Relaxed structures from a DFT study of a Si dangling bond (backed by three Si, a centre of the Pb family) near the interface of SiO2 on Si(001) (model 3)

They can include metastable forms and reference structures, such as a clean host or a free molecule. Learned potentials proposed many of the starting structures, and made any amorphous part.

A reaction's end (H9NO69Si133), relaxed in HSE06:
212
Lattice="10.8886 0 0 0 10.8886 0 0.5359 0.1607 30.0152" pbc="T T T"
O 2.825 8.183 0.179
O 8.32 2.705 0.273
Si 4.416 4.111 0.641
Si 1.673 7.091 0.628
Si 3.941 9.306 0.65
Si 1.299 1.274 0.729
Si 7.253 1.56 0.791
Si 7.469 7.376 0.795
Si 9.158 9.1 0.762
Si 9.439 3.768 0.856
Si 2.837 5.408 1.865
Si 2.831 0.021 1.99
Si 8.331 5.514 1.991
Si 0.101 8.199 1.984
Si 5.588 8.204 1.961
Si 5.678 2.766 2.068
Si 8.305 10.841 2.11
Si 0.051 2.605 2.186
Si 4.228 1.381 3.339
Si 1.496 4.08 3.326
Si 4.23 6.76 3.277
Si 6.984 4.161 3.411
Si 9.721 6.787 3.391
Si 1.459 9.559 3.363
Si 6.846 9.563 3.42
Si 9.634 1.262 3.53
Si 2.856 8.147 4.644
Si 2.857 2.735 4.699
Si 0.17 5.427 4.741
Si 5.561 5.465 4.732
Si 8.282 8.164 4.697
Si 5.534 0.038 4.771
Si 8.293 2.734 4.763
Si 0.145 10.842 4.825
Si 1.501 1.375 6.094
Si 6.915 1.391 6.112
Si 4.208 4.093 6.079
Si 9.681 4.073 6.098
Si 1.522 6.81 6.069
Si 6.931 6.821 6.086
Si 4.174 9.514 6.065
Si 9.629 9.493 6.115
Si 8.297 5.438 7.424
Si 2.861 5.454 7.447
Si 11.018 8.141 7.431
Si 5.557 8.183 7.435
Si 2.834 10.88 7.436
Si 8.282 10.896 7.45
Si 0.133 2.714 7.463
Si 5.56 2.746 7.452
Si 4.194 1.369 8.772
Si 9.643 1.36 8.825
Si 1.499 4.081 8.799
Si 6.939 4.093 8.805
Si 4.215 6.819 8.819
Si 9.664 6.783 8.783
Si 1.463 9.524 8.793
Si 6.904 9.549 8.802
Si 2.861 2.719 10.148
Si 11.019 5.427 10.144
Si 8.281 8.149 10.102
Si 5.536 10.93 10.144
Si 8.275 2.727 10.185
Si 5.588 5.452 10.165
Si 2.833 8.188 10.162
Si 11.003 10.874 10.167
Si 1.51 1.348 11.498
Si 6.856 1.395 11.539
Si 4.23 4.075 11.512
Si 9.664 4.09 11.523
Si 1.49 6.782 11.5
Si 6.954 6.819 11.513
Si 9.603 9.496 11.478
Si 4.178 9.591 11.511
Si 11.049 2.708 12.825
Si 10.95 8.103 12.811
Si 5.573 8.229 12.793
Si 8.181 10.828 12.798
Si 2.901 5.45 12.852
Si 8.309 5.454 12.892
Si 2.841 10.928 12.937
Si 5.527 2.761 12.976
Si 9.582 1.312 14.017
Si 1.424 9.444 14.12
Si 1.548 4.065 14.179
Si 4.28 6.88 14.161
Si 6.939 4.16 14.298
Si 9.646 6.803 14.291
Si 6.841 9.532 14.267
Si 4.174 1.399 14.398
Si 10.846 10.759 15.352
Si 8.333 2.661 15.457
Si 11.086 5.399 15.53
Si 2.81 8.139 15.474
Si 5.759 5.76 15.621
Si 8.236 8.181 15.613
Si 3.005 2.998 15.732
Si 5.511 10.874 15.728
O 0.978 0.908 16.118
Si 10.017 3.696 16.694
Si 4.218 4.634 16.841
Si 1.778 6.542 16.848
Si 7.25 1.149 16.885
Si 9.375 9.745 16.862
Si 3.938 9.511 16.96
Si 0.712 2.087 17.203
O 2.22 2.693 17.196
Si 6.932 7.1 17.245
O 3.009 5.607 17.392
O 8.331 10.904 17.389
H 1.945 10.651 17.535
H 9.602 4.103 18.045
N 2.723 10.179 17.963
O 5.055 4.059 18.113
H 3.924 1.716 18.235
O 6.817 2.042 18.181
O 1.041 7.167 18.151
O 9.983 8.985 18.181
H 4.554 1.33 18.296
Si 5.402 8.477 18.398
O 11.126 1.321 18.548
H 2.958 10.618 18.839
Si 6.317 3.412 18.875
Si 10.619 7.682 18.916
O 7.556 4.458 18.976
O 9.555 6.451 18.973
Si 7.988 6.023 19.152
O 5.941 9.801 19.247
O 4.847 7.452 19.565
Si 10.88 1.271 20.138
O 5.804 3.066 20.35
O 11.073 8.151 20.394
O 9.301 1.189 20.525
O 0.638 2.612 20.722
O 7.718 6.343 20.737
Si 5.649 10.358 20.747
O 0.686 10.798 20.696
O 4.651 0.735 20.828
O 3.235 2.907 21.034
Si 4.705 2.303 21.24
Si 4.595 7.619 21.158
Si 10.948 9.448 21.344
O 1.598 4.945 21.429
O 7.041 10.85 21.368
O 3.064 7.223 21.476
Si 8.593 0.227 21.63
Si 1.776 3.329 21.601
O 4.936 9.154 21.563
O 9.367 9.699 21.606
O 5.537 6.654 22.036
Si 7.04 6.098 22.192
Si 2.336 6.063 22.33
O 7.009 4.535 22.637
O 0.799 9.18 22.745
O 5.223 2.515 22.759
O 8.745 0.907 23.076
O 1.525 2.814 23.106
O 3.464 5.237 23.14
O 1.349 6.719 23.417
O 7.764 6.938 23.372
Si 6.217 3.484 23.593
H 1.978 3.228 23.845
Si 0.685 8.096 23.933
O 10.046 7.785 24.273
O 7.217 2.542 24.436
Si 8.096 1.189 24.517
O 5.346 4.338 24.657
Si 3.932 5.103 24.667
Si 8.62 7.223 24.713
O 7.188 10.797 24.959
O 1.401 8.668 25.242
O 2.761 4.199 25.339
O 4.072 6.554 25.342
O 9.327 1.438 25.532
O 8.781 5.827 25.531
O 7.963 8.359 25.672
O 5.449 8.811 25.752
Si 6.891 9.542 25.947
H 2.868 10.615 25.907
O 0.772 2.678 26.179
Si 4.547 7.643 26.439
Si 2.161 9.444 26.436
Si 2.046 3.555 26.636
Si 10.166 2.229 26.653
O 9.374 3.608 26.993
Si 8.993 5.188 27.003
O 3.243 8.38 27.052
O 3.134 2.609 27.355
O 5.318 4.13 27.433
O 6.932 10.162 27.45
O 1.09 9.945 27.545
O 1.635 4.761 27.614
O 5.392 6.812 27.554
O 10.198 6.018 27.726
O 5.381 1.429 27.766
O 7.614 5.367 27.818
O 10.356 1.175 27.876
Si 4.585 2.807 28.031
Si 6.035 5.43 28.108
Si 6.16 0.215 28.516
Si 0.59 5.511 28.586
Si 11.035 10.759 28.575
O 9.937 9.739 29.204
O 1.395 6.702 29.319
O 5.108 10.181 29.331
H 7.72 7.29 29.38
O 7.218 0.916 29.506
O 4.423 3.114 29.612
O 10.916 4.44 29.644
O 5.789 5.339 29.714
H 2.389 2.385 29.781
O 0.985 0.342 29.867
